{"formula": "TiHfCN", "sg": "R3m", "case": "(11-20) surface plane, 9.4-Å-thick slab", "xc": "PBE", "remark": "doubtful: it includes the strain energy of another functional's geometry", "surface energy σ [J/m²]": 3.2}
{"formula": "Ba2ZrSnO6", "sg": "Fm-3m", "case": "nitrogen-for-oxygen substitution, 1/24 substitution", "xc": "PBEsol", "remark": "doubtful: it includes the strain energy of another functional's geometry", "substitutional energy [eV]": 5.3}
{"formula": "ordered Sn0.25Si0.25Ge0.5", "sg": "P3m1", "case": "(11-20) surface plane, hydrogen-terminated film, 8.2 Å thick", "xc": "PET-MAD-S 1.6 (machine-learned potential)", "surface energy referenced to the bulk and molecular H2 [J/m²]": 0.373}
{"formula": "HfZrTi2O8", "sg": "Pm", "xc": "PBEsol", "ΔE_f [eV/atom]": -3.2}
{"formula": "RhCo", "sg": "R-3m", "case": "(10-10) surface plane, 6.1-Å-thick slab", "xc": "PBE", "mean NN distance [Å]": 2.505, "film thickness (nucleus to nucleus) [Å]": 5.202, "minimum interatomic distance [Å]": 2.419}
{"formula": "SnSi3SSe7", "sg": "P1", "xc": "r2SCAN", "mean atomic volume [Å^3/atom]": 28}
{"formula": "Si4C", "sg": "Cm", "case": "neutral vacancy on the silicon sublattice (site 1 of 8), 30 atoms per supercell", "xc": "PBEsol", "mean outward relaxation of the nearest neighbours around the defect [Å]": -0.481, "maximum displacement of a host atom from its unrelaxed position [Å]": 0.516}
{"formula": "Ag2Ni2Cd3Sn3", "sg": "Pm", "xc": "PBE", "ΔE_f [eV/atom]": 0.0}
{"formula": "SnSi2", "sg": "P3m1", "case": "neutral vacancy on the tin sublattice (site 2 of 4), supercell size: 36 atoms, chemical potential limit: Sn-rich", "xc": "PET-OMat-S (machine-learned potential)", "formation enthalpy [eV]": 2.3}
{"formula": "Ge2Sb2Se2Te3", "sg": "Cm", "xc": "HSEsol", "remark": "doubtful", "theoretical band-gap energy [eV]": 0.4}
{"formula": "PbCdTe2", "sg": "R3m", "case": "gold-for-cadmium substitution, 1/7 substitution", "xc": "PET-OMAD-S+D3(BJ) (machine-learned potential)", "substitutional energy [eV]": 0.8}
{"formula": "WS2", "case": "neutral vacancy on the tungsten sublattice in a sheet, 36 atoms per supercell", "xc": "PBEsol", "electron affinity [eV]": 5.4}